Crystal, Space group, Case, Theory, Remark, Result
Pt₈Cr₂V, No. 71, "(001) surface, d_slab = 11.5 Å", DFT-PBEsol, -, surface energy 2.32 J/m²
InYSe₃, No. 160, "2D sheet, number of layers: 3", r2SCAN+D3(BJ), -, mean distance to the nearest neighbour 2.641 Å; height between the outermost atoms 26.31 Å; mean spacing of the layers 9.781 Å
Cd4Hg2S5Te, C222, "neutral S vacancy (site 1 of 3), 24-atom cell, from the pure elements", DFT-r2SCAN, -, formation energy 1.81 eV
Ti4Nb3N7, C2/m, "neutral N vacancy (site 2 of 4), 42-atom cell, from the pure elements", DFT-PBEsol, -, formation energy 2.32 eV
MnYSiN, -, "thin (100)-oriented layer, roughly 7 angstroms thick, using the ordered phase's crystallographic axes, outermost manganese atoms replaced by nickel", DFT-HSE06, -, net magnetic moment 0.38 μB per atom
SnHf₄Se₉Te, No. 8, "2D sheet, 1L", MACE-MPA-0 (machine-learned potential), doubtful: it includes the strain energy of another functional's geometry, formation energy -1.08 eV per atom
TiCu3Al2, P63/mmc, "(10-10) surface, 10.6 Å film", EAM (force field), -, surface energy 1.43 J/m²
CdBa₂, No. 139, "Sn atom occupying a Cd lattice site (Sn_{Cd}), on 1 of 9 sublattice sites", DFT-r2SCAN, -, substitution energy -1.06 eV
Pt₅V₄Nb, No. 123, "Fe atom occupying a Pt lattice site (Fe_{Pt}) (site 3 of 3), 20% Fe doping", mBEEF, -, density of states within about 0.4 eV of the Fermi level 0.854 states/eV per atom
TiMo2Mn, F-43m, "neutral Ti-on-Mn antisite, 32-atom cell, from the pure elements", DFT-HSE06, doubtful: it includes the strain energy of another functional's geometry, formation energy -2.12 eV
Fe13Ge3, Pm-3m, "Co substituting for Ge, 1 in 6", MACE-MPA-0 (machine-learned potential), -, substitution energy 0.51 eV
CoTeBr, No. 59, "neutral Br-on-Te antisite (Br_{Te}), 24-atom supercell", DFT-HSE06, -, density of states within about 0.4 eV of the Fermi level 0.208 states/eV per atom; spin polarisation near the Fermi level -7.92 %; net spin moment of the cell 3.096 μB; largest spin moment on one atom 1.078 μB
HfTa2Al2, -, "(100) film, about 11 Å thick (on the ordered crystal's own axes)", mBEEF, -, computed band gap 0.00 eV
Pt₉Y₂Sb, No. 123, -, HSE03, -, density of states within about 0.4 eV of the Fermi level 0.405 states/eV per atom
Au₇Mn, No. 12, -, DFT-HSE06, -, density of states within about 0.4 eV of the Fermi level 0.238 states/eV per atom; spin polarisation near the Fermi level 2.06 %; largest spin moment on one atom 4.539 μB
SnAg₂Au₉, No. 123, "neutral C interstitial defect (Cᵢ), 24-atom supercell", r2SCAN+SOC, -, density of states within about 0.4 eV of the Fermi level 0.310 states/eV per atom
GaIn₂Sc₂N₅, No. 71, "(010) surface, d_slab = 9.1 Å", DFT-r2SCAN, -, computed smallest direct gap 1.321 eV
LiZnCl3, Cmc21, -, HSE06+D3(BJ), -, computed band gap 5.92 eV
Y2Pt4InAl, -, "(10-10) film, about 8 Å thick, with Ni for the outermost Pt", MS0, -, work function 3.47 eV
GaAgOS, No. 14, -, DFT-PBEsol, -, volume 17.9 Å³ per atom
Y₈As₃Te₄Se, No. 166, "neutral Se self-interstitial (Seᵢ), 32-atom supercell, elemental reference states", DFT-PBEsol, -, formation energy 1.64 eV
niobium gallium carbide MAX phase, -, "(112̄0) surface, d_slab = 4.7 Å", DFT-HSE06, -, computed band gap 0.00 eV
calcium-intercalated graphite (CaC₆), -, "(101̄0) surface, d_slab = 6.2 Å", DFT-r2SCAN, -, surface energy 2.55 J/m²
ordered Nb₃Se₀.₅S₀.₅, No. 200, -, DFT-HSE06, -, density of states within about 0.4 eV of the Fermi level 0.448 states/eV per atom
W₂Nb₂Se₇Te, No. 1, "As atom occupying a Se lattice site (As_{Se}) (site 3 of 7), on 1 of 14 sublattice sites", HSE06+D3(BJ), "doubtful: the cells may differ in a second way, such as a distortion that only some of them made, so their differences needn't come from the stated change", substitution energy 1.60 eV
Al₃Ga₂As₃Sb₂, No. 119, -, DFT-r2SCAN, -, computed band gap 1.14 eV
InK₄Br₂Cl₃, No. 12, -, SCAN+rVV10, doubtful: it includes the strain energy of another functional's geometry, formation energy -1.93 eV per atom
AlCuSTe, No. 24, "Co atom occupying an Al lattice site (Co_{Al}), on 1 of 8 sublattice sites", DFT-HSE06, -, computed widest gap near the Fermi level 1.098 eV; computed gap between filled and empty levels 0.000 eV; net spin moment of the cell 2 μB; largest spin moment on one atom 2.415 μB
SnInPd₃, No. 12, -, r2SCAN+rVV10, -, computed band gap 0.00 eV
BaCuSbSe3, P21/m, -, DFT-PBEsol, -, lowest optical phonon at the zone centre (negative if imaginary) 37.07 cm⁻¹
MgSc6SnN8, P-42m, -, DFT-HSE06, -, computed widest gap near the Fermi level 3.075 eV; computed gap between filled and empty levels 3.075 eV
Mo₂W₃Ta₂, No. 12, -, DFT-r2SCAN, -, density of states within about 0.4 eV of the Fermi level 0.436 states/eV per atom